Compound & System & Theory & Remark & Initial-state ΔBE(Zn 1s) vs. the Zn mean in the defect-free film [eV] & Initial-state Zn 1s core-level shift (CLS) from the same atom's binding energy in the pristine structure [eV] \\
\hline
low-density non-crystalline InGaZnO4 (mass density 5.53 g/cm³) & Zn atom (bonded to 4 O; 3.72 Å from the defect) at interstitial H (charge -1; as H on metal; nearest metals Zn at 1.6 Å, Zn at 1.7 Å, In at 2.3 Å, Ga at 3.3 Å and Zn at 3.5 Å) & r2SCAN meta-GGA & not checked against measurements; a learned potential made the glass; usually not the lowest form at this charge; without the cell's charged background, about 0.2 eV higher per unit of positive charge; with the core hole its sign may differ & 0.09 & -0.35 \\